HSE06 predicts that an O-vacancy–2H complex near the interface of an Al2O3 overlayer on In0.5Ga0.5As(110) (a-Al2O3 region, distance d = 0.3 Å from interface 1, Al2O3 on the top In0.5Ga0.5As(110) face) (remark: one site in one model; shallow levels aren't counted; includes a wider rearrangement of the stack) has a q (E_VBM ≤ E_F ≤ E_CBM, In0.5Ga0.5As) of 2 e.